With r2SCAN+rVV10, we obtain for Pm-3m MgAg(100) on Cmce Ta3I7(001) a shortest distance across of 2.83 Å and an interface dipole of -1.39 eV.

With r2SCAN+rVV10, we obtain for a film of Fm-3m HoN (100) on P-43m Cu3NbSe4 (100) a shortest distance across of 1.86 Å.

Calculations on a film of P63/mmc NbSe2 (0001) on I4/mmm Na2HgO2 (110) with r2SCAN+rVV10 yield a shortest distance across of 3.12 Å and an interface dipole of 0.935 eV.

With r2SCAN+rVV10, we obtain for Im-3m Ta(111) on R3m Sb2TeSe2(0001) a shortest distance across of 2.68 Å and an interface dipole of -0.834 eV.

Calculations on a film of P-6m2 TaN (10-10) on P3121 Te (10-10) with r2SCAN+rVV10 yield a shortest distance across of 2.70 Å and an interface dipole of 0.602 eV.

Calculations on a film of Pm-3m LaB6 (111) on P63/mmc MgMoN2 (0001) with r2SCAN+rVV10 yield a shortest distance across of 2.28 Å and an interface dipole of 0.486 eV.

With r2SCAN+rVV10, we obtain for a film of P4/mmm TiAl (101) on P-3m1 MgBe2N2 (0001), fit 3 a shortest distance across of 2.24 Å and an interface dipole of 1.54 eV.

Calculations on a film of Pnma Pt3Ge2 (100) on P41212 SiO2 (100) with r2SCAN+rVV10 yield a shortest distance across of 1.84 Å.

With r2SCAN+rVV10, we obtain for a film of R-3c LaCuO3 (10-14) on Ama2 Sr2GeSe4 (100), fit 2 a shortest distance across of 1.81 Å and an interface dipole of 1.80 eV.

With r2SCAN+rVV10, we obtain for a film of Im-3m Cr (110) on P63mc CdS (10-10), fit 3 a shortest distance across of 2.32 Å and an interface dipole of 0.183 eV.

Calculations on a film of C2/m CuAl (11-2) on P21/c As2Se3 (010) with r2SCAN+rVV10 yield a shortest distance across of 2.36 Å and an interface dipole of -0.505 eV.

With r2SCAN+rVV10, we obtain for a film of I4/mmm MoSi2 (110) on R-3m Ba2NF (0001) a shortest distance across of 2.17 Å and an interface dipole of 1.36 eV.

Calculations on a film of P4/mmm CoPt (001) on I41/a CaWO4 (001) with r2SCAN+rVV10 yield a shortest distance across of 1.99 Å and an interface dipole of 0.452 eV.

Calculations on a film of Fm-3m Pt (100) on P-3m1 Hf2N2S (01-11), fit 3 with r2SCAN+rVV10 yield a shortest distance across of 1.99 Å and an interface dipole of 1.20 eV.

Calculations on P4/mmm MnPt(110) on P6/mmm Li3N(10-10) with r2SCAN+rVV10 yield a shortest distance across of 2.14 Å and an interface dipole of 2.98 eV.

With r2SCAN+rVV10, we obtain for a film of Im-3m W (110) on Fm-3m K2PdCl6 (111) a shortest distance across of 2.47 Å and an interface dipole of -0.900 eV.

Calculations on a film of P42/mnm FeF2 (110) on P41212 SiO2 (100) with r2SCAN+rVV10 yield a shortest distance across of 1.64 Å.

With r2SCAN+rVV10, we obtain for a film of Fm-3m Ir (100) on C2/m Ga2O3 (100) a shortest distance across of 2.29 Å and an interface dipole of 1.00 eV.

With r2SCAN+rVV10, we obtain for P42/mnm SnO2(100) on I-42d SiO2(001) a shortest distance across of 1.68 Å.

With r2SCAN+rVV10, we obtain for a film of P63/mmc Ti2AlC (0001) on P4/nmm SrHBr (001) a shortest distance across of 2.64 Å and an interface dipole of 1.93 eV.

Calculations on a film of Fm-3m ScS (100) on Pmn21 Cu2ZnSiS4 (010) with r2SCAN+rVV10 yield a shortest distance across of 2.74 Å and an interface dipole of -0.574 eV.

Calculations on a film of F-43m GaAs (100) on I-42d SiO2 (001) with r2SCAN+rVV10 yield a shortest distance across of 1.85 Å.

With r2SCAN+rVV10, we obtain for a film of Fm-3m YSb (100) on R3m KNO3 (11-20) a shortest distance across of 2.39 Å and an interface dipole of 1.00 eV.

Calculations on I4/mmm BaO2(001) on Fd-3m Si(100) with r2SCAN+rVV10 yield a shortest distance across of 1.70 Å and an interface dipole of -3.67 eV.

Calculations on Fm-3m LaSe(100) on F-43m CdTe(100) with r2SCAN+rVV10 yield a shortest distance across of 3.19 Å and an interface dipole of -1.14 eV.

With r2SCAN+rVV10, we obtain for Fm-3m Rh(111) on F-43m GaAs(111)A, fit 2 a shortest distance across of 2.40 Å and an interface dipole of 1.11 eV.

With r2SCAN+rVV10, we obtain for a film of Fm-3m ZrC (100) on P-3m1 BaMg2Sb2 (0001), fit 2 a shortest distance across of 2.12 Å and an interface dipole of 0.966 eV.

With r2SCAN+rVV10, we obtain for a film of Fm-3m Na2O (110) on Cmc21 SrBi2Ta2O9 (100) a shortest distance across of 2.18 Å.

With r2SCAN+rVV10, we obtain for a film of P-3m1 TiSe2 (0001) on I-42d ZnGeP2 (101) a shortest distance across of 2.31 Å and an interface dipole of 0.681 eV.

With r2SCAN+rVV10, we obtain for a film of Cmc21 MoP2 (010) on I41/amd GdVO4 (110) a shortest distance across of 1.66 Å and an interface dipole of 0.211 eV.

With r2SCAN+rVV10, we obtain for a film of P4/mmm Ba2Nb5O9 (001) on R-3m Sb2Te2Se (0001) a shortest distance across of 3.27 Å and an interface dipole of -2.29 eV.

With r2SCAN+rVV10, we obtain for a film of Pnma Pd3B (010) on Pbca ZnAs (001), fit 2 a shortest distance across of 2.42 Å and an interface dipole of -0.244 eV.